First-principles data

MS-B86bl gives SnAu<sub>6</sub>In<sub>2</sub>Sb [Pmm2] (remark: doubtful: it includes the strain energy of another functional's geometry) a formation energy referenced to the Pmmn phases of InAu<sub>3</sub>Sn and InAu<sub>3</sub>Sb of -1.355 meV per atom.